Simulation summary

With r²SCAN+rVV10, we obtain for amorphous Sb35Ge10Se33Te22 (remark: a learned potential made the glass) a material density of 5.396 g/cc, an elastic modulus of 19.6 GPa, a mean coordination number ⟨r⟩ of 2.68, an average bond distance of 2.698 Å and a formation energy E_f of -0.0879 eV/atom.